First-principles data

We ran DFT (r2SCAN) on Rh5B (Cmcm) and found that its volume is 12.6 Å³ per atom. We ran DFT (r2SCAN) on TaVNi2B6 (Amm2) and found that its volume is 8.8 Å³ per atom. When ScCoGeH2 (P-6m2) is calculated with r²SCAN+rVV10, the volume is 10.4 Å³ per atom. We ran r²SCAN+U on Cs2MnTeO6 (Imm2) and found that its volume is 18.7 Å³ per atom. When LaLu3IrAu3 (Pm) is calculated with DFT (r2SCAN), the volume is 23.0 Å³ per atom. When SrCu2SiTe4 (I-42m) is calculated with HSEsol, the volume is 28.2 Å³ per atom. When vanadium(II) bromide (VBr2) (R-3m) is calculated with r²SCAN+rVV10, the volume is 25.2 Å³ per atom. We ran DFT (r2SCAN) on Zr5Ge3 (P63/mcm) and found that its volume is 19.9 Å³ per atom.